First-principles data

We ran GGA-PBE on As2 B1 In1 [No. 115] ((001) biaxial strain, ε_∥ = +4.5%, ε_⊥ = 0) and found that its mean distance to the nearest neighbour is 2.375 Å, its shortest distance from In to its first shell of neighbours is 2.661 Å and its longest distance from In to its first shell of neighbours is 2.661 Å.
When a sheet of HfZrSn2Se8 is calculated with GGA-PBEsol (remark: doubtful), the work function is 5.81 eV.